Cr1 Cu3 O6 (space group R-3, rhombohedral) by r²SCAN (remark: may be too low, without LO-TO splitting) => max. phonon frequency 625 cm^-1
Bi1 In2 La1 Te4 (space group P2/m, monoclinic) by r²SCAN+rVV10 (remark: may be too low, without LO-TO splitting) => max. phonon frequency 146 cm^-1